{"compound": "GeC5 (11-20)", "space_group": "P3m1", "system": "6.9 Å thick film", "method": "GGA-PBEsol", "surface energy [J/m2]": 1.16}
{"compound": "ordered Ba0.5Ca0.5Si2 (1 1 0)", "space_group": "C222_1", "system": "6.5 Å thick film", "method": "GGA-PBEsol", "surface energy [J/m2]": 0.76}
{"compound": "Ti-Cu-Al compound Ti3Cu2Al", "space_group": "Pmmn", "system": "(0 1 0) slab, 8.3 Å thick film", "method": "r²SCAN", "remark": "doubtful: it includes the strain energy of another functional's geometry", "surface energy [J/m2]": 2.14}
{"compound": "potassium neodymium oxide KNdO2", "space_group": "R-3m", "system": "(11-20) slab, 3.6 Å thick film", "method": "MACE-MPA-0 (machine-learned potential)", "surface energy [J/m2]": 0.76}
{"compound": "cadmium oxide CdO", "space_group": "P4_2/mnm", "system": "(0 0 1) slab, 5.4 Å thick film", "method": "r²SCAN", "surface energy [J/m2]": 1.10, "experiment": "CdO (Fm-3m): mean surface energy 0.5 J/m² (rough surface enthalpy from heat of dissolution of powder, heat of solution calorimetry)"}
{"compound": "In3AsSb2 (11-20)", "space_group": "P3m1", "system": "6.8 Å thick film", "method": "LDA", "remark": "doubtful: it includes the strain energy of another functional's geometry", "surface energy [J/m2]": 0.58}
{"compound": "Fe-Ni compound Fe2Ni", "space_group": "P-3m1", "system": "(10-11) slab, 7.9 Å thick film", "method": "GGA-PBEsol", "surface energy [J/m2]": 2.43}
{"compound": "lithium fluoride LiF", "system": "(0 0 1) slab, 22.0 Å thick film", "method": "PBE+D3(BJ)", "remark": "doubtful: it includes the strain energy of another functional's geometry", "surface energy [J/m2]": 0.60, "experiment": "LiF (Fm-3m): surface energy 0.34 J/m² (single crystal, solid-vapour)"}
{"compound": "ordered PtCd0.5Zn0.5 (1 1 0)", "space_group": "P4/mmm", "system": "8.2 Å thick film", "method": "GGA-PBEsol", "surface energy [J/m2]": 1.61}
{"compound": "PtNiGa2", "space_group": "P4/mmm", "system": "(110) surface, 4.2 Å film", "method": "MACE-MPA-0 (machine-learned potential)", "surface energy [J/m2]": 0.70}
{"compound": "niobium vanadium nitride Nb3VN4", "space_group": "P-6m2", "system": "(11-20) slab, 5.8 Å thick film", "method": "r²SCAN", "remark": "doubtful: it includes the strain energy of another functional's geometry", "surface energy [J/m2]": 2.65}
{"compound": "rock-salt PbTe", "space_group": "Fm-3m", "system": "(001) surface, 6.4 Å film", "method": "GGA-PBEsol", "surface energy [J/m2]": 0.19}
{"compound": "palladium selenide Pd4Se", "space_group": "P-42_1c", "system": "(0 0 1) slab, 8.5 Å thick film", "method": "GGA-PBEsol", "surface energy [J/m2]": 1.45}
{"compound": "Ti-W compound TiW2", "space_group": "P-3m1", "system": "(11-20) slab, 4.4 Å thick film", "method": "EAM (force field)", "surface energy [J/m2]": 2.03}
{"compound": "titanium platinum silicide TiPtSi2", "space_group": "Pmn2_1", "system": "(1 0 0) slab, 7.1 Å thick film", "method": "GGA-PBEsol", "remark": "doubtful: it includes the strain energy of another functional's geometry", "surface energy [J/m2]": 1.55}
{"compound": "Ta2Si", "space_group": "I4/mcm", "system": "(101) surface, 9.8 Å film", "method": "r²SCAN", "remark": "doubtful: it includes the strain energy of another functional's geometry", "surface energy [J/m2]": 2.75}